DFT results

According to r2SCAN+rVV10, the band of the bend of OH bonded to Si (mixed with the motion of the slab's own bonds; the higher in wavenumber of 2 such; one mode per cell) at the reacting site before the step O-H* + SiPh(OMe)3 → O-SiPh(OMe)2* + MeOH on a-SiO2 (4.1 OH/nm²) (1.5 nm² cell) (remark: not checked against measurements; one small patch, and a learned potential made the glass; less sure, as it couples to atoms that were held) has an infrared intensity per cell for polarization perpendicular to the surface of 79 km/mol.